Compound & Symmetry & Functional & Mean atomic volume [Å³/atom] \\
\hline
CuH$_2$NaO$_2$ & C2 & GGA-PBEsol & 10.9 \\